DFT results

α-cristobalite SiO₂(101) with a single-silanol density of 4.9 nm⁻², band of the torsion of OH bonded to Si (one mode per cell) at the reacting site before the step O-HfCl3* + HCOOH → O-HfCl2(O2CH)* + HCl (earlier: HfCl4 binds at O-H and loses Cl as HCl), 1.6 nm² supercell by GGA-PBEsol (remark: not checked against measurements) → infrared intensity (per cell, field normal to the surface) 4.5 km/mol